gaseous CrO2Br2 (name: dibromodioxochromium) was studied in binary-encounter-Bethe (BEB) theory on Hartree-Fock orbitals with an ωB97M-V threshold (remark: not checked against measurements; its ionization threshold is unsure; Hartree-Fock's electronic state may differ from DFT's), where its electron collisional ionisation rate coefficient in a Maxwellian plasma with kT_e = 2 eV equals 1.8e-16 m³/s, its electron collisional ionisation rate coefficient in a Maxwellian plasma with kT_e = 3 eV equals 1.8e-15 m³/s, its electron collisional ionisation rate coefficient in a Maxwellian plasma with kT_e = 5 eV equals 1.4e-14 m³/s and its electron collisional ionisation rate coefficient in a Maxwellian plasma with kT_e = 10 eV equals 7.8e-14 m³/s.
gaseous ZnEt(OtBu) (name: (tert-butoxo)(ethyl)zinc) was studied in binary-encounter-Bethe (BEB) theory on Hartree-Fock orbitals with an ωB97M-V threshold (remark: not checked against measurements), where its electron collisional ionisation rate coefficient in a Maxwellian plasma with kT_e = 2 eV equals 3.8e-16 m³/s, its electron collisional ionisation rate coefficient in a Maxwellian plasma with kT_e = 3 eV equals 3.2e-15 m³/s, its electron collisional ionisation rate coefficient in a Maxwellian plasma with kT_e = 5 eV equals 2.3e-14 m³/s and its electron collisional ionisation rate coefficient in a Maxwellian plasma with kT_e = 10 eV equals 1.3e-13 m³/s.
Within binary-encounter-Bethe (BEB) theory on Hartree-Fock orbitals with an ωB97M-V threshold, gaseous Ta(NEtMe) (name: (ethylmethylamido)tantalum) (remark: not checked against measurements; its ionization threshold is unsure; Hartree-Fock's electronic state may differ from DFT's) is found to have an electron collisional ionisation rate coefficient in a Maxwellian plasma with kT_e = 2 eV of 1.9e-15 m³/s, an electron collisional ionisation rate coefficient in a Maxwellian plasma with kT_e = 3 eV of 9e-15 m³/s, an electron collisional ionisation rate coefficient in a Maxwellian plasma with kT_e = 5 eV of 3.8e-14 m³/s and an electron collisional ionisation rate coefficient in a Maxwellian plasma with kT_e = 10 eV of 1.5e-13 m³/s.
Within binary-encounter-Bethe (BEB) theory on Hartree-Fock orbitals with an ωB97M-V threshold, gaseous Ti(NMe2) (name: (dimethylamido)titanium) (remark: not checked against measurements; Hartree-Fock's electronic state may differ from DFT's; a ground state's spin is unsure) is found to have an electron collisional ionisation rate coefficient in a Maxwellian plasma with kT_e = 2 eV of 2.1e-15 m³/s, an electron collisional ionisation rate coefficient in a Maxwellian plasma with kT_e = 3 eV of 8.6e-15 m³/s, an electron collisional ionisation rate coefficient in a Maxwellian plasma with kT_e = 5 eV of 3.3e-14 m³/s and an electron collisional ionisation rate coefficient in a Maxwellian plasma with kT_e = 10 eV of 1.2e-13 m³/s.
Within binary-encounter-Bethe (BEB) theory on Hartree-Fock orbitals with an ωB97M-V threshold, gaseous RhFCl2 (name: dichlorofluororhodium) (remark: not checked against measurements; Hartree-Fock's electronic state may differ from DFT's) is found to have an electron collisional ionisation rate coefficient in a Maxwellian plasma with kT_e = 2 eV of 1.4e-16 m³/s, an electron collisional ionisation rate coefficient in a Maxwellian plasma with kT_e = 3 eV of 1.4e-15 m³/s, an electron collisional ionisation rate coefficient in a Maxwellian plasma with kT_e = 5 eV of 1.1e-14 m³/s and an electron collisional ionisation rate coefficient in a Maxwellian plasma with kT_e = 10 eV of 6.5e-14 m³/s.
gaseous Co(PF3)2 (name: bis(trifluorophosphine)cobalt) was studied in binary-encounter-Bethe (BEB) theory on Hartree-Fock orbitals with an ωB97M-V threshold (remark: not checked against measurements; its ionization threshold is unsure; Hartree-Fock's electronic state may differ from DFT's), where its electron collisional ionisation rate coefficient in a Maxwellian plasma with kT_e = 2 eV equals 4e-16 m³/s, its electron collisional ionisation rate coefficient in a Maxwellian plasma with kT_e = 3 eV equals 2.1e-15 m³/s, its electron collisional ionisation rate coefficient in a Maxwellian plasma with kT_e = 5 eV equals 1.1e-14 m³/s and its electron collisional ionisation rate coefficient in a Maxwellian plasma with kT_e = 10 eV equals 6.2e-14 m³/s.
Within binary-encounter-Bethe (BEB) theory on Hartree-Fock orbitals with an ωB97M-V threshold, gaseous MoF3(NH2) (name: amidotrifluoromolybdenum) (remark: not checked against measurements; Hartree-Fock's electronic state may differ from DFT's) is found to have an electron collisional ionisation rate coefficient in a Maxwellian plasma with kT_e = 2 eV of 1.1e-16 m³/s, an electron collisional ionisation rate coefficient in a Maxwellian plasma with kT_e = 3 eV of 8.8e-16 m³/s, an electron collisional ionisation rate coefficient in a Maxwellian plasma with kT_e = 5 eV of 6.6e-15 m³/s and an electron collisional ionisation rate coefficient in a Maxwellian plasma with kT_e = 10 eV of 4.3e-14 m³/s.
Within binary-encounter-Bethe (BEB) theory on Hartree-Fock orbitals with an ωB97M-V threshold, gaseous TaF4(NH2) (name: amidotetrafluorotantalum) (remark: not checked against measurements; Hartree-Fock's electronic state may differ from DFT's) is found to have an electron collisional ionisation rate coefficient in a Maxwellian plasma with kT_e = 2 eV of 4.8e-17 m³/s, an electron collisional ionisation rate coefficient in a Maxwellian plasma with kT_e = 3 eV of 5.3e-16 m³/s, an electron collisional ionisation rate coefficient in a Maxwellian plasma with kT_e = 5 eV of 5e-15 m³/s and an electron collisional ionisation rate coefficient in a Maxwellian plasma with kT_e = 10 eV of 3.8e-14 m³/s.
gaseous ZnH(SH) (name: hydrido(sulfanyl)zinc) was studied in binary-encounter-Bethe (BEB) theory on Hartree-Fock orbitals with an ωB97M-V threshold (remark: not checked against measurements), where its electron collisional ionisation rate coefficient in a Maxwellian plasma with kT_e = 2 eV equals 2.8e-16 m³/s, its electron collisional ionisation rate coefficient in a Maxwellian plasma with kT_e = 3 eV equals 2.2e-15 m³/s, its electron collisional ionisation rate coefficient in a Maxwellian plasma with kT_e = 5 eV equals 1.3e-14 m³/s and its electron collisional ionisation rate coefficient in a Maxwellian plasma with kT_e = 10 eV equals 5.9e-14 m³/s.
gaseous TeF6 (name: tellurium hexafluoride) was studied in binary-encounter-Bethe (BEB) theory on Hartree-Fock orbitals with an ωB97M-V threshold (remark: not checked against measurements; its ionization threshold is unsure), where its electron collisional ionisation rate coefficient in a Maxwellian plasma with kT_e = 2 eV equals 7e-18 m³/s, its electron collisional ionisation rate coefficient in a Maxwellian plasma with kT_e = 3 eV equals 1.6e-16 m³/s, its electron collisional ionisation rate coefficient in a Maxwellian plasma with kT_e = 5 eV equals 2.6e-15 m³/s and its electron collisional ionisation rate coefficient in a Maxwellian plasma with kT_e = 10 eV equals 2.7e-14 m³/s.
Within binary-encounter-Bethe (BEB) theory on Hartree-Fock orbitals with an ωB97M-V threshold, gaseous SiF3(SH) (name: trifluoro(sulfanyl)silane) (remark: not checked against measurements) is found to have an electron collisional ionisation rate coefficient in a Maxwellian plasma with kT_e = 2 eV of 8.4e-17 m³/s, an electron collisional ionisation rate coefficient in a Maxwellian plasma with kT_e = 3 eV of 8.3e-16 m³/s, an electron collisional ionisation rate coefficient in a Maxwellian plasma with kT_e = 5 eV of 6.6e-15 m³/s and an electron collisional ionisation rate coefficient in a Maxwellian plasma with kT_e = 10 eV of 4.2e-14 m³/s.
gaseous EtCpH (name: 1-ethylcyclopentadiene) was studied in binary-encounter-Bethe (BEB) theory on Hartree-Fock orbitals with an ωB97M-V threshold (remark: not checked against measurements), where its electron collisional ionisation rate coefficient in a Maxwellian plasma with kT_e = 2 eV equals 6e-16 m³/s, its electron collisional ionisation rate coefficient in a Maxwellian plasma with kT_e = 3 eV equals 3.9e-15 m³/s, its electron collisional ionisation rate coefficient in a Maxwellian plasma with kT_e = 5 eV equals 2.2e-14 m³/s and its electron collisional ionisation rate coefficient in a Maxwellian plasma with kT_e = 10 eV equals 1.1e-13 m³/s.
Within binary-encounter-Bethe (BEB) theory on Hartree-Fock orbitals with an ωB97M-V threshold, gaseous BrF3 (name: bromine trifluoride) (remark: not checked against measurements) is found to have an electron collisional ionisation rate coefficient in a Maxwellian plasma with kT_e = 2 eV of 2.6e-17 m³/s, an electron collisional ionisation rate coefficient in a Maxwellian plasma with kT_e = 3 eV of 3.3e-16 m³/s, an electron collisional ionisation rate coefficient in a Maxwellian plasma with kT_e = 5 eV of 3.3e-15 m³/s and an electron collisional ionisation rate coefficient in a Maxwellian plasma with kT_e = 10 eV of 2.5e-14 m³/s.
gaseous TiO (name: titanium monoxide) was studied in binary-encounter-Bethe (BEB) theory on Hartree-Fock orbitals with an ωB97M-V threshold (remark: not checked against measurements; Hartree-Fock's electronic state may differ from DFT's), where its electron collisional ionisation rate coefficient in a Maxwellian plasma with kT_e = 2 eV equals 9.4e-16 m³/s, its electron collisional ionisation rate coefficient in a Maxwellian plasma with kT_e = 3 eV equals 4.1e-15 m³/s, its electron collisional ionisation rate coefficient in a Maxwellian plasma with kT_e = 5 eV equals 1.6e-14 m³/s and its electron collisional ionisation rate coefficient in a Maxwellian plasma with kT_e = 10 eV equals 5.7e-14 m³/s.
Within binary-encounter-Bethe (BEB) theory on Hartree-Fock orbitals with an ωB97M-V threshold, gaseous BCl2(NEtMe) (name: dichloro(ethylmethylamino)borane) (remark: not checked against measurements) is found to have an electron collisional ionisation rate coefficient in a Maxwellian plasma with kT_e = 2 eV of 2.9e-16 m³/s, an electron collisional ionisation rate coefficient in a Maxwellian plasma with kT_e = 3 eV of 2.6e-15 m³/s, an electron collisional ionisation rate coefficient in a Maxwellian plasma with kT_e = 5 eV of 1.9e-14 m³/s and an electron collisional ionisation rate coefficient in a Maxwellian plasma with kT_e = 10 eV of 1.1e-13 m³/s.
Within binary-encounter-Bethe (BEB) theory on Hartree-Fock orbitals with an ωB97M-V threshold, gaseous Mo(CO)4(OH2) (name: aquatetracarbonylmolybdenum) (remark: not checked against measurements; Hartree-Fock's electronic state may differ from DFT's) is found to have an electron collisional ionisation rate coefficient in a Maxwellian plasma with kT_e = 2 eV of 1.1e-15 m³/s, an electron collisional ionisation rate coefficient in a Maxwellian plasma with kT_e = 3 eV of 5.7e-15 m³/s, an electron collisional ionisation rate coefficient in a Maxwellian plasma with kT_e = 5 eV of 2.8e-14 m³/s and an electron collisional ionisation rate coefficient in a Maxwellian plasma with kT_e = 10 eV of 1.2e-13 m³/s.